DFT results

1. α-cristobalite SiO₂(101) with 4.9 F atoms per nm², ligand transfer F* + CF3COOH → CF3COO* + HF, which hands CF3COO to a top Si atom (originally bonded to 3 O and 1 F), 1.63 nm² slab cell: r²SCAN+rVV10 length of the O–Si bond formed in the reaction, in the product geometry 1.66 Å